compound	theory	remark	layer-breathing force constant per unit area (Kz) [GPa/nm]
bilayer of La2PI2	r²SCAN+rVV10	this method failed a lab check: normal stiffness	33.9